Calculated properties

Compound & Symmetry & Theory & Density ρ [g/cm³] & Mean nearest-neighbor separation [angstrom] & a-axis lattice constant [angstrom] & Cell length b [angstrom] & Cell length c [angstrom] & Angle β between the conventional lattice vectors a and c [°] \\
\hline
monoclinic Ge$_{4}$SnSiN$_{8}$ & Pm & PBE & 5.041 & 1.836 & 8.061 & 3.133 & 8.178 & 118.8 \\